| Crystal | Space group | Method | Remark | Direct optical absorption onset E_onset at 1 μm⁻¹ [eV] | Calculated absorption onset relative to the band gap [eV] | Direct optical absorption onset E_onset at 10 μm⁻¹ [eV] | Direct-transition absorption coefficient α(589 nm) [per μm] | Ideal solar cell efficiency for a 0.5 μm thick absorber with direct absorption only [%] |
|---|---|---|---|---|---|---|---|---|
| C6H4Br2 | P21/c | r²SCAN+rVV10 shifted to the HSE06 gap | - | 4.93 | 0.17 | 4.99 | 0.00 | 0.0 |
| LiSc(IO3)4 | P-1 | r²SCAN+rVV10 shifted to the HSE06 gap | - | 4.94 | 0.09 | 5.24 | 0.00 | 0.0 |
| CsKThBr6 | P-31c | r²SCAN+rVV10 shifted to the HSE06 gap | - | 5.88 | 0.12 | 5.92 | 0.00 | 0.0 |
| CsH2Br3 | C2/c | r²SCAN+rVV10 shifted to the HSE06 gap | - | 5.92 | 0.21 | 6.23 | 0.00 | 0.0 |
| RbLiF2 | C2/c | r²SCAN shifted to the HSE06 gap | - | 8.65 | 0.07 | 9.47 | 0.00 | 0.0 |
| Dy(IO3)3·2H2O | P-1 | r²SCAN+rVV10 shifted to the HSE06 gap | 4f levels left out | 5.22 | 0.12 | 5.45 | 0.00 | 0.0 |
| CsTc(O2)2NCl | P212121 | r²SCAN shifted to the HSE06 gap | - | 4.17 | 0.01 | 4.23 | 0.00 | 0.0 |
| Hf(O2)(SO4) | Pnma | r²SCAN shifted to the HSE06 gap | - | 6.28 | 1.34 | 7.36 | 0.00 | 0.0 |